First-principles data

compound & space group & case & method & electron effective mass [m0] \\
\hline
GeHfO₈Si₂ & P-1 & P = 12 GPa & GGA-PBEsol & 0.56 \\